{"formula": "cubic GaSb", "case": "Zn_Ga-H_i complex, charge 0, C3v symmetry, atom: the defect's H, with 1 Sb and 1 Zn as neighbours", "xc": "r²SCAN", "bond angle Sb-H-Zn [degrees]": 178}